According to transition-state theory on ωB97M(2)//PBE0-D3(BJ), the gas-phase reaction Zr(NMe2)4 + H2O → Zr(NMe2)3(OH) + HNMe2 (remark: not checked against measurements; the reactants first form a complex; the barrier from the reactants' complex may be much higher) has a log10 k_eff (s⁻¹) per molecule at 100 Pa co-reactant pressure and 200 °C of 4.8, a log10 k_eff (s⁻¹) per molecule at 100 Pa co-reactant pressure and 300 °C of 4.4 and a log10 k_eff (s⁻¹) per molecule at 100 Pa co-reactant pressure and 400 °C of 4.1.

At the PBE0-D3(BJ)//ωB97X-D3(BJ) level, the gas-phase dissociation NbEtF4 → NbF4 + C2H5 (remark: not checked against measurements) shows a ΔE_diss(0 K) of 2.14 eV.

At the HSE06 (partly with r2SCAN force constants) + T-matrix and Boltzmann transport level, the H(i) defect in zinc blende boron phosphide (F-43m) (charge -1, no free-carrier scattering, 1e20 defects/cm³) (remark: the same calculation in r2SCAN missed its lab check on dopants that give free carriers; from a small supercell, whose images affect the defect strongly) shows an average defect scattering rate of 1.5 THz phonons from the force-constant difference alone of 0.0094 ns⁻¹, an average defect scattering rate of 2 THz phonons from the force-constant difference alone of 0.031 ns⁻¹, an average defect scattering rate of 3 THz phonons from the force-constant difference alone of 0.19 ns⁻¹, an average defect scattering rate of 4 THz phonons from the force-constant difference alone of 0.93 ns⁻¹, an average defect scattering rate of 6 THz phonons from the force-constant difference alone of 71 ns⁻¹ and an average defect scattering rate of 8 THz phonons from the force-constant difference alone of 93 ns⁻¹.

At the r2SCAN-D4//ωB97X-D3(BJ) level, the formation of Pt(SiCl3)Cl(CO)2 from PtCl2(CO)2 and SiCl2 via gas-phase insertion (remark: the same calculation in ωB97M-V missed its lab check on transition metals' reaction enthalpies) shows a H(products) − H(reactants) at 298 K of -266.3 kJ/mol.